DFT results

compound, symmetry, functional, result
Cs₂ClF, "R3̄m, rhombohedral", DFT-HSE06, calculated least direct gap 6.47 eV; calculated band gap with spin-orbit coupling 6.42 eV
SrCuRuO₅, "C2/c, monoclinic", r²SCAN+U, mean Bader charge (Sr) 1.66 e; mean Bader charge (Cu) 1.18 e; mean Bader charge (Ru) 2.27 e; mean Bader charge (O) -1.02 e